Formula; Symmetry; Method; Remark; Magnetic moment [μB/atom]
KCu3ZnAs2; P2/m; DFT (r2SCAN); -; 0.0
Cu15Mg8Ge8TaTe32; I-4; r²SCAN+rVV10; the magnetic order is undecided; 0.0
monoclinic Al4Ge2O8(OH)F3; Pc; DFT (r2SCAN); -; 0.0
rhombohedral Sr2CuSi; R3m; DFT (r2SCAN); -; 0.0
cubic Ti2Ni; Fd-3m; DFT (r2SCAN); the magnetic order is undecided; 0.1
monoclinic YScO2(O2); Cm; DFT (r2SCAN); -; 0.0
tetragonal ordered Cd0.5Zn0.5Se; P-4m2; HSEsol; -; 0.0
tetragonal Sb2O(SO4)2; P41212; r²SCAN+rVV10; -; 0.0